Relaxed structures from a DFT study of Tl on Si's site at the 90° Shockley partial in Si (Fd-3m)

They can include metastable forms and reference structures, such as a clean host or a free molecule. Learned potentials proposed many of the starting structures, and made any amorphous part.

The defect in the dipole's cell (Si575Tl, charge +1), relaxed in r2SCAN:
576
Lattice="18.8602 -18.9094 0.0129 21.0645 18.9094 -0.0214 0 0 15.3992" pbc="T T T"
Si 19.646 -16.15 0.015
Si 21.837 -15.35 0.018
Si 15.064 -12.996 0.016
Si 21.736 -12.99 0.012
Si 17.287 -12.204 0.014
Si 23.923 -12.162 0.011
Si 17.26 -9.834 0.012
Si 23.897 -9.819 0.008
Si 19.485 -9.053 0.009
Si 19.516 -6.69 0.011
Si 26.127 -6.698 0.001
Si 8.261 -5.882 0.009
Si 15.068 -5.894 0.004
Si 21.743 -5.903 0.007
Si 28.341 -5.93 0.023
Si 28.386 -3.585 0.033
Si 15.166 -3.528 0.004
Si 21.847 -3.542 0.008
Si 3.685 -2.76 0.019
Si 17.439 -2.756 0.004
Si 24.08 -2.756 0
Si 17.736 -0.406 0.013
Si 1.088 0.394 0.027
Si 19.974 0.395 -0.005
Si 20.257 2.747 0.006
Si 7.343 2.789 0.001
Si 13.745 2.892 0.017
Si 29.278 3.423 0.037
Si 22.504 3.54 0.005
Si 15.954 3.603 0.007
Si 29.365 5.827 0.027
Si 16.017 5.939 0.011
Si 22.62 5.9 0.005
Si 18.228 6.707 0.004
Si 24.864 6.674 0.008
Si 31.601 6.69 -0.01
Si 24.897 9.043 0.004
Si 11.644 9.062 -0.008
Si 18.251 9.055 0.007
Si 13.851 9.824 0.026
Si 20.461 9.842 0
Si 27.131 9.826 0.015
Si 20.427 12.2 -0.004
Si 27.106 12.203 0.002
Si 16.024 12.942 -0.009
Si 22.637 12.99 -0.004
Si 22.539 15.351 -0.008
Si 18.118 16.113 -0.014
Si 3.351 -0.401 0.079
Si 7.631 0.426 0.072
Si 13.827 12.158 0.06
Si 30.6 -2.842 0.163
Si 13.349 0.611 0.262
Si 31.144 -0.596 0.679
Si 11.135 0.614 1.254
Si 33.364 -0.579 1.665
Si 11.719 -3.426 1.806
Si 10.579 2.865 1.76
Si 16.322 -16.152 1.937
Si 18.527 -15.353 1.94
Si 18.415 -12.992 1.936
Si 25.024 -12.959 1.922
Si 13.899 -12.215 1.935
Si 20.625 -12.203 1.935
Si 13.91 -9.836 1.928
Si 20.591 -9.844 1.932
Si 27.187 -9.818 1.908
Si 29.408 -9.093 1.927
Si 9.431 -9.036 1.943
Si 16.141 -9.043 1.937
Si 22.8 -9.049 1.933
Si 29.402 -6.772 1.934
Si 16.172 -6.671 1.94
Si 22.825 -6.698 1.932
Si 9.434 -6.635 1.931
Si 18.416 -5.9 1.937
Si 25.039 -5.922 1.926
Si 11.686 -5.824 1.869
Si 25.12 -3.573 1.928
Si 4.836 -3.538 1.949
Si 18.519 -3.537 1.941
Si 33.752 -2.877 1.931
Si 20.767 -2.75 1.931
Si 14.055 -2.702 1.909
Si 27.565 -0.469 1.883
Si 21.044 -0.398 1.914
Si 23.313 0.388 1.864
Si 37.711 0.394 1.912
Si 23.616 2.739 1.92
Si 4.081 2.76 1.932
Si 16.966 2.754 1.937
Tl 32.662 3.342 1.907
Si 19.19 3.543 1.933
Si 25.906 3.487 1.917
Si 6.234 3.607 1.904
Si 12.714 3.727 1.921
Si 19.299 5.9 1.931
Si 25.988 5.865 1.923
Si 12.735 6.035 1.932
Si 32.713 5.952 1.919
Si 14.952 6.736 1.936
Si 21.524 6.692 1.929
Si 8.345 6.768 1.863
Si 28.269 9.028 1.939
Si 14.955 9.065 1.947
Si 21.56 9.054 1.929
Si 17.157 9.844 1.931
Si 23.785 9.841 1.927
Si 17.119 12.189 1.929
Si 23.76 12.207 1.925
Si 19.318 12.977 1.924
Si 25.983 13.004 1.927
Si 19.217 15.328 1.916
Si 21.404 16.139 1.916
Si 21.084 18.5 1.922
Si 31.597 -6.005 2.021
Si 27.331 -2.813 1.957
Si 7.06 -2.707 1.956
Si 14.528 -0.374 2.01
Si 4.482 0.411 1.999
Si 16.745 0.399 1.962
Si 30.185 2.58 2.041
Si 28.249 6.629 1.961
Si 31.578 -3.679 2.092
Si 6.793 -0.342 2.106
Si 29.737 0.291 2.317
Si 11.234 -0.343 3.461
Si 34.297 0.32 3.705
Si 9.473 3.682 3.695
Si 26.089 -9.072 3.84
Si 12.774 -9.027 3.846
Si 12.792 -6.629 3.826
Si 10.659 -2.65 3.754
Si 24.284 -0.407 3.828
Si 36.588 -0.437 3.794
Si 1.107 0.401 3.846
Si 26.498 0.364 3.782
Si 13.686 2.781 3.828
Si 22.518 3.536 3.846
Si 22.631 5.902 3.85
Si 9.45 6.007 3.765
Si 24.877 6.68 3.846
Si 24.914 9.057 3.848
Si 27.149 12.25 3.848
Si 22.627 12.981 3.848
Si 22.521 15.339 3.842
Si 18.121 16.13 3.841
Si 19.651 -16.147 3.866
Si 21.841 -15.345 3.867
Si 15.058 -13.009 3.852
Si 21.731 -12.992 3.86
Si 17.282 -12.214 3.859
Si 23.926 -12.196 3.856
Si 23.887 -9.851 3.855
Si 10.535 -9.843 3.883
Si 17.26 -9.845 3.857
Si 19.485 -9.061 3.857
Si 19.518 -6.698 3.857
Si 26.09 -6.743 3.851
Si 28.307 -6.042 3.856
Si 15.053 -5.868 3.864
Si 21.741 -5.907 3.856
Si 8.323 -5.802 3.865
Si 28.325 -3.735 3.866
Si 34.817 -3.608 3.88
Si 15.126 -3.491 3.87
Si 21.843 -3.55 3.854
Si 8.311 -3.388 3.854
Si 3.661 -2.769 3.865
Si 24.067 -2.763 3.85
Si 17.418 -2.743 3.867
Si 3.337 -0.409 3.869
Si 17.721 -0.393 3.923
Si 13.43 0.424 3.902
Si 19.991 0.394 3.873
Si 20.269 2.747 3.856
Si 26.943 2.7 3.902
Si 34.081 2.655 3.947
Si 7.298 2.891 3.855
Si 36.248 3.53 3.856
Si 15.901 3.551 3.857
Si 29.357 5.82 3.913
Si 15.994 5.904 3.861
Si 18.21 6.684 3.854
Si 31.6 6.678 3.861
Si 11.644 6.772 3.853
Si 18.241 9.037 3.852
Si 11.639 9.092 3.86
Si 13.859 9.816 3.879
Si 20.451 9.832 3.854
Si 27.153 9.857 3.856
Si 13.842 12.139 3.91
Si 20.419 12.189 3.851
Si 16.023 12.957 3.863
Si 30.463 -2.874 4.028
Si 29.259 3.416 3.997
Si 7.704 0.601 4.121
Si 29.894 -0.628 4.532
Si 9.908 0.605 5.122
Si 27.683 -0.62 5.527
Si 10.449 2.849 5.627
Si 11.71 -3.434 5.739
Si 33.416 -0.447 5.715
Si 37.712 0.396 5.708
Si 8.358 6.747 5.715
Si 21.111 18.508 5.746
Si 16.335 -16.149 5.794
Si 18.538 -15.355 5.801
Si 18.411 -12.995 5.787
Si 25.022 -12.945 5.795
Si 13.937 -12.209 5.779
Si 20.621 -12.208 5.787
Si 20.585 -9.85 5.785
Si 13.911 -9.831 5.768
Si 27.193 -9.83 5.761
Si 22.794 -9.061 5.78
Si 29.401 -9.068 5.795
Si 9.422 -9.025 5.8
Si 16.146 -9.05 5.78
Si 16.177 -6.681 5.778
Si 22.814 -6.714 5.782
Si 29.395 -6.746 5.803
Si 9.429 -6.632 5.793
Si 31.602 -6.006 5.845
Si 18.42 -5.907 5.781
Si 25.024 -5.946 5.776
Si 11.68 -5.83 5.764
Si 4.821 -3.553 5.781
Si 25.084 -3.611 5.78
Si 18.528 -3.547 5.781
Si 27.292 -2.902 5.771
Si 20.775 -2.754 5.781
Si 33.702 -2.806 5.789
Si 7.031 -2.708 5.771
Si 14.016 -2.696 5.818
Si 21.058 -0.403 5.793
Si 4.321 0.406 5.821
Si 16.585 0.405 5.846
Si 23.293 0.399 5.776
Si 16.953 2.748 5.785
Si 4.083 2.771 5.781
Si 23.578 2.751 5.792
Si 19.186 3.535 5.777
Si 25.84 3.525 5.797
Si 32.875 3.498 5.805
Si 6.243 3.628 5.799
Si 12.66 3.583 5.753
Si 12.704 5.928 5.763
Si 19.297 5.896 5.779
Si 25.971 5.892 5.783
Si 32.782 5.877 5.765
Si 14.917 6.694 5.785
Si 21.525 6.683 5.775
Si 28.23 6.662 5.807
Si 14.938 9.035 5.8
Si 21.56 9.046 5.776
Si 28.258 9.05 5.79
Si 17.148 9.814 5.777
Si 23.785 9.83 5.774
Si 17.123 12.157 5.773
Si 23.755 12.197 5.77
Si 19.313 12.98 5.775
Si 25.977 12.99 5.771
Si 19.219 15.337 5.77
Si 21.41 16.143 5.768
Si 31.574 -3.685 5.9
Si 6.529 -0.374 5.882
Si 14.264 -0.335 5.947
Si 30.636 2.678 5.877
Si 31.231 0.368 6.165
Si 9.814 -0.374 7.308
Si 26.772 0.33 7.541
Si 10.41 -2.681 7.597
Si 24.45 -0.41 7.641
Si 34.517 0.372 7.598
Si 9.471 3.675 7.585
Si 9.442 5.997 7.642
Si 19.659 -16.149 7.723
Si 21.847 -15.347 7.721
Si 15.067 -12.998 7.711
Si 21.738 -12.989 7.712
Si 17.29 -12.204 7.714
Si 23.925 -12.161 7.711
Si 10.546 -9.864 7.715
Si 17.258 -9.837 7.711
Si 23.898 -9.818 7.708
Si 12.782 -9.054 7.696
Si 19.484 -9.053 7.71
Si 26.107 -9.038 7.686
Si 12.812 -6.668 7.674
Si 19.517 -6.691 7.711
Si 26.127 -6.698 7.701
Si 8.258 -5.876 7.715
Si 15.066 -5.898 7.705
Si 21.744 -5.903 7.708
Si 28.341 -5.932 7.723
Si 28.383 -3.586 7.732
Si 34.807 -3.639 7.687
Si 8.184 -3.505 7.701
Si 15.165 -3.532 7.705
Si 21.85 -3.542 7.71
Si 3.686 -2.76 7.721
Si 17.437 -2.758 7.705
Si 24.084 -2.754 7.702
Si 17.734 -0.408 7.714
Si 36.727 -0.41 7.66
Si 1.093 0.395 7.731
Si 19.971 0.395 7.697
Si 20.25 2.746 7.711
Si 27.021 2.693 7.666
Si 34.01 2.707 7.73
Si 7.346 2.79 7.699
Si 13.744 2.893 7.716
Si 29.336 3.427 7.74
Si 22.495 3.54 7.714
Si 36.229 3.545 7.698
Si 15.951 3.604 7.706
Si 29.363 5.826 7.719
Si 16.016 5.94 7.71
Si 22.619 5.9 7.707
Si 31.611 6.641 7.692
Si 11.648 6.739 7.683
Si 18.227 6.707 7.703
Si 24.863 6.676 7.709
Si 24.895 9.044 7.706
Si 11.644 9.061 7.692
Si 18.251 9.055 7.705
Si 13.852 9.824 7.726
Si 20.46 9.843 7.701
Si 27.13 9.826 7.716
Si 20.427 12.2 7.699
Si 27.106 12.203 7.703
Si 16.026 12.936 7.691
Si 22.637 12.991 7.696
Si 22.539 15.352 7.694
Si 18.106 16.133 7.688
Si 3.354 -0.4 7.781
Si 7.633 0.427 7.771
Si 13.827 12.157 7.759
Si 30.597 -2.853 7.858
Si 13.348 0.611 7.962
Si 31.14 -0.606 8.358
Si 11.134 0.615 8.954
Si 33.346 -0.607 9.36
Si 11.718 -3.427 9.506
Si 10.578 2.865 9.46
Si 16.326 -16.145 9.638
Si 18.533 -15.346 9.64
Si 18.421 -12.987 9.636
Si 25.025 -12.958 9.622
Si 13.894 -12.258 9.635
Si 20.63 -12.198 9.635
Si 13.889 -9.864 9.628
Si 20.595 -9.84 9.632
Si 27.188 -9.818 9.607
Si 16.129 -9.065 9.637
Si 29.408 -9.095 9.627
Si 9.432 -9.043 9.642
Si 22.804 -9.042 9.633
Si 29.401 -6.775 9.634
Si 16.164 -6.687 9.64
Si 22.833 -6.69 9.632
Si 9.434 -6.637 9.63
Si 18.409 -5.909 9.636
Si 25.049 -5.909 9.626
Si 11.686 -5.825 9.569
Si 25.14 -3.556 9.629
Si 4.837 -3.537 9.649
Si 18.515 -3.544 9.641
Si 33.748 -2.897 9.628
Si 20.765 -2.753 9.631
Si 14.053 -2.703 9.608
Si 21.043 -0.4 9.614
Si 27.613 -0.427 9.585
Si 23.314 0.387 9.564
Si 37.712 0.403 9.613
Si 23.619 2.738 9.619
Si 4.092 2.761 9.632
Si 16.959 2.754 9.637
Si 32.731 3.385 9.626
Si 19.182 3.544 9.634
Si 25.915 3.487 9.616
Si 6.242 3.609 9.603
Si 12.713 3.728 9.621
Si 32.717 5.801 9.619
Si 19.297 5.9 9.631
Si 25.991 5.865 9.623
Si 12.735 6.035 9.632
Si 14.951 6.736 9.636
Si 21.522 6.693 9.629
Si 8.346 6.768 9.563
Si 28.269 9.026 9.638
Si 14.955 9.065 9.647
Si 21.558 9.053 9.628
Si 17.157 9.842 9.63
Si 23.782 9.842 9.627
Si 17.121 12.185 9.628
Si 23.759 12.209 9.625
Si 19.314 12.985 9.623
Si 25.983 13.005 9.627
Si 19.209 15.339 9.615
Si 21.4 16.141 9.615
Si 21.085 18.501 9.623
Si 31.595 -6.009 9.721
Si 27.356 -2.785 9.659
Si 7.059 -2.702 9.655
Si 14.526 -0.375 9.709
Si 4.487 0.413 9.699
Si 16.742 0.398 9.662
Si 30.381 2.647 9.733
Si 28.254 6.625 9.66
Si 31.571 -3.683 9.792
Si 6.795 -0.339 9.805
Si 29.812 0.338 10.025
Si 11.233 -0.343 11.161
Si 34.254 0.338 11.376
Si 9.474 3.682 11.396
Si 26.091 -9.068 11.539
Si 12.774 -9.033 11.546
Si 12.79 -6.633 11.524
Si 24.073 -2.759 11.549
Si 10.658 -2.648 11.453
Si 24.294 -0.404 11.523
Si 36.569 -0.415 11.485
Si 1.113 0.403 11.543
Si 26.512 0.369 11.476
Si 33.982 2.707 11.507
Si 13.683 2.781 11.528
Si 22.511 3.537 11.538
Si 36.215 3.529 11.532
Si 22.63 5.902 11.548
Si 9.45 6.007 11.466
Si 24.877 6.68 11.543
Si 24.913 9.058 11.545
Si 20.418 12.19 11.547
Si 27.149 12.25 11.546
Si 22.626 12.981 11.547
Si 22.521 15.34 11.539
Si 18.109 16.145 11.538
Si 19.668 -16.145 11.556
Si 21.852 -15.342 11.562
Si 15.062 -13.012 11.556
Si 21.734 -12.989 11.56
Si 17.286 -12.215 11.559
Si 23.929 -12.193 11.556
Si 10.545 -9.871 11.564
Si 17.259 -9.848 11.557
Si 23.89 -9.848 11.555
Si 19.484 -9.061 11.556
Si 19.519 -6.699 11.556
Si 26.094 -6.74 11.55
Si 28.31 -6.038 11.555
Si 15.051 -5.872 11.562
Si 21.743 -5.905 11.555
Si 8.321 -5.796 11.559
Si 28.33 -3.73 11.566
Si 34.816 -3.617 11.577
Si 15.124 -3.495 11.569
Si 21.847 -3.548 11.552
Si 8.31 -3.385 11.551
Si 3.661 -2.77 11.563
Si 17.416 -2.745 11.566
Si 3.341 -0.409 11.567
Si 17.719 -0.395 11.621
Si 13.429 0.424 11.601
Si 19.988 0.393 11.57
Si 20.264 2.746 11.551
Si 26.985 2.698 11.579
Si 7.3 2.892 11.557
Si 15.898 3.552 11.558
Si 29.358 5.819 11.619
Si 15.993 5.904 11.561
Si 31.61 6.632 11.559
Si 18.209 6.685 11.554
Si 11.645 6.772 11.553
Si 18.24 9.036 11.553
Si 11.639 9.091 11.56
Si 13.858 9.816 11.579
Si 20.45 9.832 11.552
Si 27.152 9.857 11.554
Si 13.841 12.14 11.611
Si 16.024 12.95 11.561
Si 30.465 -2.866 11.73
Si 29.328 3.419 11.689
Si 7.705 0.602 11.822
Si 29.909 -0.614 12.239
Si 9.908 0.605 12.823
Si 27.689 -0.614 13.226
Si 10.448 2.849 13.329
Si 11.709 -3.434 13.437
Si 33.413 -0.453 13.401
Si 37.713 0.395 13.401
Si 8.358 6.747 13.415
Si 21.112 18.507 13.437
Si 16.341 -16.149 13.468
Si 18.541 -15.355 13.474
Si 18.413 -12.995 13.487
Si 25.022 -12.945 13.495
Si 13.939 -12.208 13.482
Si 20.622 -12.207 13.486
Si 13.912 -9.83 13.47
Si 20.587 -9.849 13.484
Si 27.193 -9.829 13.46
Si 22.795 -9.059 13.478
Si 29.4 -9.067 13.494
Si 9.421 -9.025 13.477
Si 16.146 -9.049 13.48
Si 16.177 -6.681 13.477
Si 22.815 -6.712 13.481
Si 29.396 -6.746 13.503
Si 9.429 -6.632 13.477
Si 31.601 -6.004 13.545
Si 18.42 -5.907 13.479
Si 25.026 -5.944 13.475
Si 11.68 -5.83 13.461
Si 4.821 -3.554 13.48
Si 25.088 -3.607 13.479
Si 18.528 -3.547 13.478
Si 27.297 -2.897 13.471
Si 20.775 -2.754 13.478
Si 33.701 -2.809 13.478
Si 7.031 -2.708 13.469
Si 14.016 -2.696 13.517
Si 21.058 -0.403 13.488
Si 4.321 0.406 13.521
Si 16.585 0.405 13.545
Si 23.293 0.399 13.468
Si 16.953 2.748 13.484
Si 4.083 2.771 13.481
Si 23.581 2.751 13.472
Si 19.186 3.535 13.476
Si 25.845 3.524 13.467
Si 32.881 3.499 13.46
Si 6.242 3.629 13.5
Si 12.66 3.582 13.455
Si 12.704 5.928 13.464
Si 19.297 5.896 13.478
Si 25.972 5.891 13.479
Si 32.784 5.879 13.483
Si 14.917 6.694 13.485
Si 21.525 6.683 13.473
Si 28.231 6.661 13.514
Si 14.938 9.035 13.501
Si 21.56 9.046 13.474
Si 28.259 9.049 13.486
Si 17.147 9.814 13.478
Si 23.785 9.83 13.473
Si 17.122 12.158 13.475
Si 23.755 12.196 13.468
Si 19.313 12.979 13.469
Si 25.977 12.99 13.47
Si 19.22 15.336 13.46
Si 21.41 16.143 13.465
Si 31.572 -3.682 13.603
Si 6.529 -0.375 13.582
Si 14.264 -0.335 13.646
Si 30.643 2.681 13.605
Si 31.237 0.372 13.886
Si 9.814 -0.375 15.008
Si 26.759 0.329 15.237
Si 10.41 -2.682 15.296
Si 24.442 -0.412 15.337
Si 34.553 0.333 15.265
Si 26.987 2.695 15.346
Si 34.116 2.651 15.291
Si 9.468 3.674 15.287
Si 9.441 5.997 15.342
Si 10.536 -9.835 15.395
Si 12.782 -9.047 15.395
Si 26.107 -9.038 15.385
Si 12.813 -6.664 15.372
Si 34.806 -3.631 15.387
Si 8.185 -3.509 15.397
Si 36.749 -0.438 15.351
Si 36.27 3.544 15.368
Si 11.647 6.739 15.383
